rhombohedral ordered Hg0.75Zn0.25S (space group R3m) | vdW-DF-cx | volume: 24.2 Å3/atom
ReMoS3Te (space group P3m1) | r2SCAN+D3(BJ) | volume: 19.1 Å3/atom
trigonal InAl2N3 (space group P-3m1), at 1.5 gigapascals | DFT-PBEsol | volume: 9.6 Å3/atom
Y2Ag2Sn (space group P2/m) | SevenNet-0 (machine-learned potential) (remark: doubtful: it relaxed to a cell whose proportions differ from the given one's by over 8%) | volume: 23.9 Å3/atom